Calculated properties

| Formula | Symmetry | Method | Result |
|---|---|---|---|
| GaBiBa₂O₆ | R3̄m | r²SCAN + SOC | SOC-induced valence-band spin splitting 0.00 meV; linear-in-k valence-band spin-splitting parameter 0.00 eV Å; conduction band spin-splitting energy 0.00 meV; spin-splitting strength α in the conduction band 0.00 eV Å |
| C16H11N3 | P-1 | r²SCAN + SOC | SOC-induced valence-band spin splitting 0.00 meV; linear-in-k valence-band spin-splitting parameter 0.00 eV Å; conduction band spin-splitting energy 0.00 meV; spin-splitting strength α in the conduction band 0.00 eV Å |
| NaHSeO₄ (sodium hydrogen selenate) | P2₁/c | r²SCAN + SOC | SOC-induced valence-band spin splitting 0.00 meV; linear-in-k valence-band spin-splitting parameter 0.00 eV Å; conduction band spin-splitting energy 0.00 meV; spin-splitting strength α in the conduction band 0.00 eV Å |
| C₆H₂Cl₃OTl | C2/c | r²SCAN + SOC | SOC-induced valence-band spin splitting 0.00 meV; linear-in-k valence-band spin-splitting parameter 0.00 eV Å; conduction band spin-splitting energy 0.00 meV; spin-splitting strength α in the conduction band 0.00 eV Å |
| SrAl₂S₄ (strontium thioaluminate) | I422 | r²SCAN + SOC | SOC-induced valence-band spin splitting 0.00 meV; conduction band spin-splitting energy 5 meV |
| Cs₅HI₄ | I4 | r²SCAN + SOC | SOC-induced valence-band spin splitting 0.00 meV; conduction band spin-splitting energy 0.00 meV |
| LaAsO₃ | R3̄m | r²SCAN + SOC | SOC-induced valence-band spin splitting 0.00 meV; linear-in-k valence-band spin-splitting parameter 0.00 eV Å; conduction band spin-splitting energy 0.00 meV; spin-splitting strength α in the conduction band 0.00 eV Å |
| AlInNa₂S₄ | I4̄ | r²SCAN + SOC | SOC-induced valence-band spin splitting 0.00 meV; conduction band spin-splitting energy 0.00 meV |
| TlNaFr₂F₆ | Fm3̄m | r²SCAN + SOC | SOC-induced valence-band spin splitting 0.00 meV; linear-in-k valence-band spin-splitting parameter 0.00 eV Å; conduction band spin-splitting energy 0.00 meV; spin-splitting strength α in the conduction band 0.00 eV Å |
| SnLiNaF₆ | P3̄1c | r²SCAN + SOC | SOC-induced valence-band spin splitting 0.00 meV; linear-in-k valence-band spin-splitting parameter 0.00 eV Å; conduction band spin-splitting energy 0.00 meV; spin-splitting strength α in the conduction band 0.00 eV Å |
| InSeO₄F | C2/m | r²SCAN + SOC | SOC-induced valence-band spin splitting 0.00 meV; linear-in-k valence-band spin-splitting parameter 0.00 eV Å; conduction band spin-splitting energy 0.00 meV; spin-splitting strength α in the conduction band 0.00 eV Å |
| ScAgCaSe₃ | P2₁/m | r²SCAN + SOC | SOC-induced valence-band spin splitting 0.00 meV; linear-in-k valence-band spin-splitting parameter 0.00 eV Å; conduction band spin-splitting energy 0.00 meV; spin-splitting strength α in the conduction band 0.00 eV Å |
| PbCdCl4 | C2/m | r²SCAN + SOC | SOC-induced valence-band spin splitting 0.00 meV; linear-in-k valence-band spin-splitting parameter 0.00 eV Å; conduction band spin-splitting energy 0.00 meV; spin-splitting strength α in the conduction band 0.00 eV Å |
| CdCoKH₆ | P312 | r²SCAN + SOC | SOC-induced valence-band spin splitting 86 meV; conduction band spin-splitting energy 10 meV |
| Pa₂N₃F | C2/m | r²SCAN + SOC | SOC-induced valence-band spin splitting 0.00 meV; linear-in-k valence-band spin-splitting parameter 0.00 eV Å; conduction band spin-splitting energy 0.00 meV; spin-splitting strength α in the conduction band 0.00 eV Å |
| N₂AsF₅ | P1 | r²SCAN + SOC | SOC-induced valence-band spin splitting 10 meV; conduction band spin-splitting energy 0.00 meV |
| C₁₅H₈F₂O | Pmn2₁ | r²SCAN + SOC | SOC-induced valence-band spin splitting 0.00 meV; conduction band spin-splitting energy 0.00 meV |
| Cs₂PoBr₄Cl₂ | I4/mmm | r²SCAN + SOC | SOC-induced valence-band spin splitting 0.00 meV; linear-in-k valence-band spin-splitting parameter 0.00 eV Å; conduction band spin-splitting energy 0.00 meV; spin-splitting strength α in the conduction band 0.00 eV Å |
| CeTl₂Br₂Cl₄ | C2/m | r²SCAN + SOC | SOC-induced valence-band spin splitting 0.00 meV; linear-in-k valence-band spin-splitting parameter 0.00 eV Å; conduction band spin-splitting energy 0.00 meV; spin-splitting strength α in the conduction band 0.00 eV Å |
| TaCsI₆ | C2/c | r²SCAN + SOC | SOC-induced valence-band spin splitting 0.00 meV; linear-in-k valence-band spin-splitting parameter 0.00 eV Å; conduction band spin-splitting energy 0.00 meV; spin-splitting strength α in the conduction band 0.00 eV Å |
| LaAgTe2 | P-421m | r²SCAN + SOC | SOC-induced valence-band spin splitting 5 meV; linear-in-k valence-band spin-splitting parameter 0.14 eV Å; conduction band spin-splitting energy 0.00 meV; spin-splitting strength α in the conduction band 0.08 eV Å |
| AgFrGeO₃ | C2/m | r²SCAN + SOC | SOC-induced valence-band spin splitting 0.00 meV; linear-in-k valence-band spin-splitting parameter 0.00 eV Å; conduction band spin-splitting energy 0.00 meV; spin-splitting strength α in the conduction band 0.00 eV Å |
| PtSbP | P2₁3 | r²SCAN + SOC | SOC-induced valence-band spin splitting 120 meV; conduction band spin-splitting energy 6 meV |
| RaBe2H6 | C2/c | r²SCAN + SOC | SOC-induced valence-band spin splitting 0.00 meV; linear-in-k valence-band spin-splitting parameter 0.00 eV Å; conduction band spin-splitting energy 0.00 meV; spin-splitting strength α in the conduction band 0.00 eV Å |
| In₂BeSe₄ | I4̄2m | r²SCAN + SOC | SOC-induced valence-band spin splitting 0.00 meV; linear-in-k valence-band spin-splitting parameter 0.08 eV Å; conduction band spin-splitting energy 0.00 meV; spin-splitting strength α in the conduction band 0.08 eV Å |
| BeZnSe₂ | Pmn2₁ | r²SCAN + SOC | SOC-induced valence-band spin splitting 0.00 meV; linear-in-k valence-band spin-splitting parameter 0.11 eV Å; conduction band spin-splitting energy 0.00 meV |
| Ba₂SiSe₂S₂ | P2₁/m | r²SCAN + SOC | SOC-induced valence-band spin splitting 0.00 meV; linear-in-k valence-band spin-splitting parameter 0.00 eV Å; conduction band spin-splitting energy 0.00 meV; spin-splitting strength α in the conduction band 0.00 eV Å |
| CrSrBa₂N₄ | Pmmn | r²SCAN + SOC | SOC-induced valence-band spin splitting 0.00 meV; linear-in-k valence-band spin-splitting parameter 0.00 eV Å; conduction band spin-splitting energy 0.00 meV; spin-splitting strength α in the conduction band 0.00 eV Å |
| Ag₂SrF₄ | Cmmm | r²SCAN + SOC | SOC-induced valence-band spin splitting 0.00 meV; linear-in-k valence-band spin-splitting parameter 0.00 eV Å; conduction band spin-splitting energy 0.00 meV; spin-splitting strength α in the conduction band 0.00 eV Å |
| C₁₄H₁₈N₂O₅ | P1̄ | r²SCAN + SOC | SOC-induced valence-band spin splitting 0.00 meV; linear-in-k valence-band spin-splitting parameter 0.00 eV Å; conduction band spin-splitting energy 0.00 meV; spin-splitting strength α in the conduction band 0.00 eV Å |
| PaAcBa₂As₄ | P2/m | r²SCAN + SOC | SOC-induced valence-band spin splitting 0.00 meV; linear-in-k valence-band spin-splitting parameter 0.00 eV Å; conduction band spin-splitting energy 0.00 meV; spin-splitting strength α in the conduction band 0.00 eV Å |
| InAsS3 | Cmc21 | r²SCAN + SOC | SOC-induced valence-band spin splitting 9 meV; conduction band spin-splitting energy 15 meV; spin-splitting strength α in the conduction band 0.19 eV Å |